formula	space group	theory	mean atomic volume [Å^3/atom]
Zr3N2S2	R-3m, No. 166	r2SCAN+D4	16.0
HfV2O6	C2/m, No. 12	r2SCAN+U+rVV10	13.2